Task: estimate the rev-vdW-DF2 result for Hf4WSe8Te2 [P3m1, no. 156].
Answer: density of states within about 0.4 eV of the Fermi level 0.307 states/eV per atom

Q: What does WC give for Ba3Sc2HfO9 [P-3m1, no. 164] (+1% biaxial strain in the (0001) plane)?
A: The density of states within about 0.4 eV of the Fermi level is 0.806 states/eV per atom.